Calculated properties

At the HSE06 on r²SCAN+rVV10 geometries level, a 5-layer stack of BN in Ab Bc Ab Bc Ca stacking (stacking written from the bottom layer up, anion sites capitalized) (remark: not checked against measurements) shows a K-point valence band edge referenced to the upper vacuum level of -6.395 eV, a VBM weight on layer 1 from the bottom of 97 %, a VBM weight on layer 2 from the bottom of 0.00 %, a VBM weight on layer 3 from the bottom of 3 %, a VBM weight on layer 4 from the bottom of 0.00 % and a VBM weight on layer 5 from the bottom of 0.00 %.
At the optB86b-vdW level, an antiparallel bilayer of WS2 in AbA BaB stacking (stacking written from the bottom layer up, anion sites capitalized) (remark: not checked against measurements) shows a vacuum-aligned VBM (upper-side vacuum) of -5.537 eV and a CB edge position vs. top vacuum level of -4.106 eV.